Calculated properties

HfNbGe2 (space group Imm2)
functional: LDA
N(E) within ~0.2 eV of E$_F$: 0.906 states/eV per atom
⟨v$_F$⟩: 2.622 10⁵ m/s

MgSc2Ti (space group P4/mmm)
functional: r²SCAN
N(E) within ~0.2 eV of E$_F$: 0.861 states/eV per atom
⟨v$_F$⟩: 2.266 10⁵ m/s

tetragonal YHfInAl (space group P4mm, tetragonal)
functional: r2SCAN+D3(BJ)-ATM
N(E) within ~0.2 eV of E$_F$: 0.804 states/eV per atom

monoclinic ordered TiS$_{1.5}$Se$_{0.5}$ (space group Pm, monoclinic)
functional: TPSS
N(E) within ~0.2 eV of E$_F$: 0.180 states/eV per atom

cubic RuNiZnGa (space group F$\bar{4}$3m, cubic)
functional: rVV10
N(E) within ~0.2 eV of E$_F$: 0.425 states/eV per atom
⟨v$_F$⟩: 4.999 10⁵ m/s
Hill shear modulus: 67.92 GPa
polycrystalline Young's modulus (Hill): 179.6 GPa
elastic stiffness c11: 227.1 GPa
elastic stiffness c12: 138.3 GPa

orthorhombic WSi$_3$C$_4$ (space group Amm2, orthorhombic), (001) biaxial strain, ε = -3%
functional: r²SCAN
N(E) within ~0.2 eV of E$_F$: 0.197 states/eV per atom
E$_{strain}$: 24.48 meV/atom
mean biaxial stress (tension positive): -12.29 GPa

orthorhombic MoPt$_5$ (space group Cmmm, orthorhombic)
functional: r²SCAN
N(E) within ~0.2 eV of E$_F$: 1.050 states/eV per atom

tetragonal Cu$_3$Te$_2$ (space group P4mm, tetragonal), fixed Ag$_3$Te$_2$ cell
functional: SCAN
remark: doubtful: a control may not isolate what it is meant to, or may not be quite as described
N(E) within ~0.2 eV of E$_F$: 0.458 states/eV per atom

tetragonal RuSn$_2$ (space group I4/mcm, tetragonal), (100) biaxial strain, ε = +1.6%
functional: HSE06
N(E) within ~0.2 eV of E$_F$: 0.460 states/eV per atom
E$_{strain}$: 7.911 meV/atom
mean biaxial stress (tension positive): 4.032 GPa

cubic MoV$_2$ (space group Fd$\bar{3}$m, cubic)
functional: HSE06
N(E) within ~0.2 eV of E$_F$: 0.379 states/eV per atom

white tin (tin), (100) biaxial strain, ε = +1.2%
functional: MS1
N(E) within ~0.2 eV of E$_F$: 0.453 states/eV per atom
⟨v$_F$⟩: 13.16 10⁵ m/s
E$_{strain}$: -1.633 meV/atom
mean biaxial stress (tension positive): -0.172 GPa

trigonal CaLu$_2$S$_3$ (space group P$\bar{3}$m1, trigonal)
functional: PBEsol
N(E) within ~0.2 eV of E$_F$: 0.306 states/eV per atom